Formula; Symmetry; Case; Functional; Remark; Result
clean molybdenum (110) surface; -; "reaction [C4H7O]* + Mo(NtBu)2(NMe2)2 → NMe2* + [C4H7O]Mo(NtBu)2(NMe2)* (Mo(NtBu)2(NMe2)2 = bis(tert-butylimido)bis(dimethylamido)molybdenum) at a full inhibitor layer of butanal (bound by butanal → C4H7O* + ½ H2; 5.9 per nm²), less one molecule per cell,, 1.54 nm² cell, gas at 10 Pa"; transition-state theory on r2SCAN+rVV10; "not checked against measurements; from a constrained structure, not a true saddle; with estimated vibrations"; "log10 of the frequency factor for reaction of the adsorbed molecule in s⁻¹ at 250 °C 9.5; base-10 logarithm of the unimolecular rate constant from the adsorbed state in s⁻¹ at 250 °C -44.7"
ZrO2:Sm (18.8 cat%) in the monoclinic P21/c phase with compensating V_O on 4.69% of sites; -; stress-free, one quasi-random Zr26Sm6O61 cell; HSE06; "not checked against measurements; 4f levels left out"; calculated band gap (counting any defect levels) 5.27 eV
clean tungsten (110) surface; -; "reaction Hf(NMe2)4 → C8H23HfN4* + H* (by C-H scission; Hf(NMe2)4 = tetrakis(dimethylamido)hafnium) at a full inhibitor layer of (diethylamino)trimethylsilane (bound by SiMe3(NEt2) → SiC7H18N* + ½ H2; 2.0 per nm²), less one molecule per cell,, 1.48 nm² cell"; rev-vdW-DF2//r2SCAN+rVV10; "not checked against measurements; an unconfirmed saddle"; "TS energy relative to separated reactants -1.13 eV; barrier height measured from the adsorbed state 0.19 eV; shift of the transition-state energy by the inhibitor, inhibited less uninhibited surface, each at its best site 1.91 eV"
InGaZnO4 with an amorphous structure; -; "O atom (neighbours Zn at 1.89 Å (which has 5 O), Zn at 1.95 Å (3 O), In at 2.05 Å (6 O); 2.84 Å from the defect) at an O vacancy holding two H (charge 0; as two H on metals; the missing O was bonded to 3 In and 1 Zn; nearest metals In at 2.1 Å, In at 2.3 Å, Zn at 2.3 Å, In at 2.4 Å and Zn at 2.9 Å)"; r²SCAN; "such values missed their lab check; a learned potential made the glass; includes a lasting rearrangement of the glass"; "¹⁷O C_Q 4.47 MHz; asymmetry η_Q of the quadrupole coupling tensor 0.61"
the gas-phase reaction As(tBu)Cl2 → AsCl2 + tBu; -; -; PBE0-D3(BJ); -; "reactant As-C distance to the leaving group 1.994 Å; total WMBO to the leaving ligand 0.89; compliance-based force constant of the bond that breaks 196 N/m; q_Bader(leaving ligand) in the reactant -0.15 e; bond snapping energy (electronic, unrelaxed fragments) 268 kJ/mol"
gaseous WCp(CO)(NO); -; name: carbonyl(cyclopentadienyl)(nitrosyl)tungsten; ωB97X-D3(BJ); a ground state's spin is unsure; "shortest W–C bond length (central atom to ligand) 1.972 Å; longest W–C distance from the central atom to a ligand 2.403 Å; R_W–N 1.790 Å; C–W–Ct angle (Ct = cyclopentadienyl centroid) 120 deg; angle between the W–C and W–N bonds 92 deg; Cp–W–N bond angle 127 deg"
amorphous Ta2O5 with 4.7 OH per nm²; -; "reaction O-H* + HfCl4 → O-HfCl3* + HCl at a full inhibitor layer of bis(dimethylamino)dimethylsilane (bound by SiMe2(NMe2)2 + H* → SiC4H12N* + C2H7N; 3.1 per nm²), less one molecule per cell,, 1.27 nm² cell"; r2SCAN+rVV10; "one patch of a glass that a learned potential made; other bonds change too; the slab has a lower form"; "q_Bader of the reacting O atom at the transition state -1.26 e; q_Bader of the reacting H atom at the transition state 0.46 e; q_Bader of the reacting Hf atom at the transition state 2.48 e; q_Bader of the reacting Cl atom at the transition state -0.49 e"
AbBcA BaCcB structure of bilayer α-In2Se3 with octahedral sides in and tetrahedral sides out; -; under a vertical pressure of 8 GPa, sites lettered from the bottom, anions in capitals; optB86b-vdW; "not checked against measurements; rough, as the gap is nearly or fully closed; a layer's own planes slip at some shifts, so it may keep its form only by symmetry; the stacking is a saddle in r2SCAN+rVV10 once the layers' own planes may shear; sensitive to the choice of valence shells"; interlayer spacing d (between the facing atomic planes) 2.281 Å
amorphous-phase Hf2Si2O5N2; -; reaction Si-O + H2O → Si-OH + H-O of one molecule with one Si-O bond, at one 1.59 Å bond picked as typical, with the attacked Si bonded to 4 O, and the leaving O to 1 Si and 1 Hf at an angle of 129° to the bond, with the molecule beside it, before it reacts; r2SCAN+rVV10; "a learned potential made the glass; other bonds change too"; "Si(attacked)–O(leaving) distance 1.60 Å; distance between the attacked Si and the O of the molecule 2.97 Å; distance of the transferred hydrogen atom from the molecule's oxygen atom 0.97 Å; distance between the leaving-group oxygen and the transferring hydrogen 2.08 Å"
electron-impact ion-pair formation from gas-phase COF2 giving CF2⁺ and O⁻; -; -; CCSD(T)//ωB97X-D3(BJ); not checked against measurements; thermochemical threshold E_th(0 K) 16.71 eV
gas-phase reaction Mo(OMe)4 → MoH(OMe)3 + HCHO; -; -; transition-state theory on CCSD(T)//PBE0-D3(BJ); "not checked against measurements; the saddle lies below the separated products; a ground state's spin is unsure; the products need a change of spin"; "log10 of the high-pressure-limit rate constant in s⁻¹ at 200 °C 4.0; log10 of the high-pressure-limit rate constant in s⁻¹ at 300 °C 5.6; log10 of the high-pressure-limit rate constant in s⁻¹ at 400 °C 6.8"
H_i defect in amorphous In-Zn oxide, cation ratio In:Zn = 2:1; -; mean over samples, Fermi level at the conduction band minimum, against ½H2; HSE06 (relaxed in HSE06); "a learned potential made the glass; the activation energy is too high, to judge by measurements"; formation energy of the most stable site plus percolation barrier for migration, charge +1 -0.15 eV
reaction TiI4* + Si* → TiI3* + SiI* on Si-terminated C49-TiSi2(021) (axes a < c < b); -; -; optB88-vdW//rev-vdW-DF2; "this method puts whole depositions too far uphill; the surface itself rearranges"; ΔE of reaction with adsorbates at infinite separation -0.18 eV
gas-phase dissociative ionization e⁻ + Ir(CO)(PMe3) → Ir(PMe3) + CO⁺ + 2 e⁻; -; -; B2GP-PLYP-D3(BJ)//ωB97X-D3(BJ); not checked against measurements; thermochemical threshold E_th(0 K) 16.44 eV
decomposition of adsorbed Ti(NH3)F2 to adsorbed TiF2 and adsorbed NH3 on N/Ti-terminated TiN(100); -; -; optB88-vdW//rev-vdW-DF2; this method puts whole depositions too far uphill; ΔE of reaction with adsorbates at infinite separation 0.16 eV
CaF2(s); Fm-3m; etch reaction CaF2(s) + Hacac(g) → CaF(acac)(g) + HF(g); ωB97M-V//r2SCAN+rVV10; only r2SCAN+rVV10 has a lab check's verdict; overall energy of reaction per atom etched 3.89 eV
clean copper (111) surface; -; "pentakis(dimethylamido)tantalum adsorbed on a full inhibitor layer of acetylacetone (enol) (bound by Hacac → C5H7O2* + ½ H2; 2.7 per nm²), 1.48 nm² cell"; transition-state theory on r2SCAN+rVV10; "not checked against measurements; with estimated vibrations"; 150 °C rate constant for desorption as the intact molecule, as log10(k/s⁻¹) 12.8
gas-phase reaction Zr(NMe2)3(OSiH3) → Zr(NMe2)2(OSiH3) + NMe2; -; -; PBE0-D3(BJ); not checked against measurements; "bond dissociation enthalpy, ΔH_298 352.6 kJ/mol; ΔS_rxn at 298 K and 1 bar 194 J/(mol K)"
one Pd atom on free-standing monolayer h-BN with a single B vacancy, at 2% biaxial tension; -; -; rev-vdW-DF2 on r2SCAN+rVV10 geometries; "not checked against measurements; leaving the opening costs more"; penetration barrier through the sheet from the landing site 1.33 eV
sinoite (disilicon dinitride oxide); -; oxygen–vacancy complex (O_{N}–V_{N}), charge -1, spin 1/2, about C1 symmetry, nucleus: O with 2 Si at 1.63 to 1.65 Å, part of the defect, 2.59 Å from the atom with the most spin; HSE06; -; "¹⁷O HFC principal value A_ii (lowest in magnitude) -26.4 MHz; ¹⁷O HFC principal value A_ii (second largest in magnitude) -26.6 MHz; ¹⁷O A-tensor eigenvalue of largest magnitude -31.7 MHz; core-polarisation term of the isotropic ¹⁷O HFCC 0.71 MHz"
an N vacancy near the interface of Si3N4 on the polar faces of GaN; -; 5.3 Å into the amorphous Si3N4 from interface 2, the N face, (000-1), of GaN against Si3N4, total charge +2, reaction: H in the N vacancy → the vacancy + H on a nearby anion; HISS; "one path at one site in one model; a route with other bond changes is lower; not checked against measurements"; "forward reaction barrier 2.62 eV; backward barrier 2.17 eV"
the gas-phase dissociative electron attachment e⁻ + TiCl(NH2) → Ti(NH2)⁻ + Cl; -; -; r2SCAN-D4//ωB97X-D3(BJ); not checked against measurements; thermochemical threshold E_th(0 K) 4.61 eV
amorphous 4:1:1 indium-gallium-zinc oxide; -; "In atom (neighbours O at 2.08, 2.11, 2.12, 2.16 and 2.18 Å; nearest metal In at 3.09 Å; 2.73 Å from the defect) at interstitial H (charge 0; as H on metal; nearest metals Zn at 1.7 Å, In at 2.7 Å, In at 2.7 Å, In at 2.8 Å and In at 3.0 Å)"; LAK on r2SCAN geometries; "a learned potential made the glass; this form is never the stable one in HSE06"; "local s spin magnetization inside the PAW sphere -0.002 electrons; p component of the local spin magnetization in the PAW sphere -0.002 electrons; d-orbital spin population in the atom's PAW sphere 0.000 electrons"
O vacancy near the amorphous ZrO2/amorphous SiO2 interface; -; 5.6 Å into the amorphous ZrO2 from interface 1, at a site bonded to 3 Zr; HISS; "one site in one model; shallow levels aren't counted; a lower structure may be missing"; "stable charge state at the VBM of amorphous ZrO2 2 e; defect charge state with the Fermi level at the conduction band edge of amorphous ZrO2 0.00 e"